First-principles data

## otherwise Cl-covered Ge(001)-2×1, reaction Ge2H6(g) → Ge2H5* + H* (dissociative adsorption) at the two atoms of one dimer (bare Ge and bare Ge), 2.56 nm² cell
r²SCAN+rVV10 results
TS distance between the two Ge atoms that become bonded: 3.10 Å
d(H–Ge) at the TS (bond formed): 1.62 Å
TS bond length of the Ge–H bond that is cleaved: 1.97 Å
lower bound on ν_imag at the transition state: 203 1/cm